crystal	space group	case	functional	remark	result
Rh$_{2}$Pd$_{3}$	R-3m	pressurized to 4 GPa	PET-MAD-S 1.6 (machine-learned potential)	-	mean atomic volume 14 A^3/atom
GaNbO$_{4}$	P1	P1 ordering, 65% unlike pairs	r2SCAN	-	formation energy per atom -2.6 eV per atom
Mn$_{2}$Co$_{3}$Zn	P-3m1	-	PBEsol+DMFT	-	largest persistent d-electron local moment in the paramagnet 3.075 Bohr magnetons; highest instantaneous on-site magnetic moment of the d electrons 3.325 Bohr magnetons
MgZr$_{4}$InC$_{2}$	P-6m2	-	r2SCAN	-	mean atomic volume 19 A^3/atom
SnSTe	Pm	Pm ordering, 43% unlike pairs	r²SCAN+rVV10	-	density ρ 5.532 g cm⁻³; average nearest-neighbour interatomic distance 2.713 Å; a 6.725 Å; lattice constant b 3.865 Å; unit-cell parameter c 13.10 Å; conventional unit cell angle β 100.9 degrees
GeSi13	Cm	-0.8% uniaxial strain along [010]	PBEsol	doubtful	average electron effective mass 0.26 m0
Ta$_{6}$Pt$_{7}$	R-3m	-	PBEsol	-	bulk modulus B$_{0}$ 269 GPa
La3LuBiSb3	Amm2	-0.75% biaxial strain in the (001) plane	PBEsol	-	computed E$_{g}$ 0.0 eV
InNbO4	C2/c	-	PBEsol	-	strong-absorption onset (α = 10 μm⁻¹) 3.515 eV; reflectance (589 nm) 19.30 %; optical constant n at 589 nm 2.567; extinction coefficient k at 589 nm 0.000; optical constant n at 193 nm 2.189; extinction coefficient k at 193 nm 1.200
LaYScAlO$_{6}$	R3	-	r2SCAN	doubtful	hole effective mass m$_{h}$* harmonically averaged over directions 1.087 m0
Sc2NiC4	Ibam	-	SevenNet-l3i5 (machine-learned potential)	-	formation energy per atom -0.4 eV per atom
FeCoSi	Pnma	-	r2SCAN	-	density of states within about 0.4 eV of the Fermi energy 0.625 states/eV per atom; spin polarisation near the Fermi level -45.02 %; maximum local spin moment 2.619 Bohr magnetons